## cubic CoSi (P213, No. 198), chlorine interstitial migration
r²SCAN+rVV10 on rescaled r²SCAN geometries results
remark: not checked against measurements; the small cell strains the interstitial, raising its energy; the small cell strains the saddle, raising its energy; an unconverged hop may be higher; a lower path may have been missed
Em (3D diffusion, without ZPE): 0.69 eV
energy barrier to diffusion in 3D with zero-point vibrational energy from r2SCAN: 0.68 eV

## hexagonal VSi2 (P6222, No. 180), helium interstitial migration
DFT (r2SCAN) results
remark: not checked against measurements; reaching this path from the most stable site may cost more
Em (3D diffusion, without ZPE): 0.35 eV
migration energy for three-dimensional diffusion including zero-point energy: 0.33 eV

## cubic AlOs (Pm-3m, No. 221), phosphorus interstitial migration
RPBE on rescaled r²SCAN geometries results
remark: not checked against measurements
Em (3D diffusion, without ZPE): 0.52 eV
energy barrier to diffusion in 3D with zero-point vibrational energy from r2SCAN: 0.49 eV

## hexagonal AlV2C (P63/mmc, No. 194), boron interstitial migration
PBEsol on rescaled r²SCAN geometries results
remark: not checked against measurements
Em (3D diffusion, without ZPE): 2.68 eV
energy barrier to diffusion in 3D with zero-point vibrational energy from r2SCAN: 2.73 eV

## cubic TaC (Fm-3m, No. 225), iodine interstitial migration, at rest I takes a site of C and pushes that atom out
r²SCAN+rVV10 on rescaled r²SCAN geometries results
remark: not checked against measurements; the small cell strains the interstitial, raising its energy; the small cell strains the saddle, raising its energy; a lower path may have been missed
Em (3D diffusion, without ZPE): 5.34 eV
energy barrier to diffusion in 3D with zero-point vibrational energy from r2SCAN: 5.34 eV

## IrO2 (P42/mnm), P migration by the interstitial mechanism
PBEsol on rescaled r²SCAN geometries results
remark: not checked against measurements; reaching this path from the most stable site may cost more
Em (3D diffusion, without ZPE): 2.76 eV
energy barrier to diffusion in 3D with zero-point vibrational energy from r2SCAN: 2.72 eV

## cubic NiSi2 (Fm-3m, No. 225), helium interstitial migration, on the way He takes a site of Si and pushes that atom out
PBEsol on rescaled r²SCAN geometries results
remark: not checked against measurements; a lower path may have been missed
Em (3D diffusion, without ZPE): 3.23 eV
energy barrier to diffusion in 3D with zero-point vibrational energy from r2SCAN: 3.19 eV

## cubic ZrN (Fm-3m, No. 225), helium interstitial migration
DFT (r2SCAN) results
remark: not checked against measurements
Em (3D diffusion, without ZPE): 1.05 eV
migration energy for three-dimensional diffusion including zero-point energy: 1.03 eV

## Mo3Si (Pm-3n), He migration by the interstitial mechanism
RPBE on rescaled r²SCAN geometries results
remark: not checked against measurements
Em (3D diffusion, without ZPE): 0.25 eV
energy barrier to diffusion in 3D with zero-point vibrational energy from r2SCAN: 0.23 eV

## HfB2 (P6/mmm), N migration by the interstitial mechanism
PBEsol on rescaled r²SCAN geometries results
remark: not checked against measurements; a lower path may have been missed
Em (3D diffusion, without ZPE): 1.33 eV
energy barrier to diffusion in 3D with zero-point vibrational energy from r2SCAN: 1.31 eV

## cubic WN (Pm-3m, No. 221), oxygen interstitial migration, at rest O takes a site of N and pushes that atom out
PBEsol on rescaled r²SCAN geometries results
remark: not checked against measurements; the lowest interstitial has a host atom off its site, which may take a high barrier to reach; in the undisturbed crystal it would dissolve less, bind to vacancies much more strongly and perhaps move faster; the barrier for three-dimensional diffusion is at rougher settings; one hop wasn't confirmed by a DFT saddle, so a barrier may be higher; a lower path may have been missed; reaching this path from the most stable site may cost more
Em (3D diffusion, without ZPE): 5.53 eV
energy barrier to diffusion in 3D with zero-point vibrational energy from r2SCAN: 5.53 eV

## hexagonal NbB2 (P6/mmm, No. 191), oxygen interstitial migration
RPBE on rescaled r²SCAN geometries results
remark: not checked against measurements; the real crystal is probably full of vacancies, unlike this ideal one
Em (3D diffusion, without ZPE): 1.20 eV
energy barrier to diffusion in 3D with zero-point vibrational energy from r2SCAN: 1.15 eV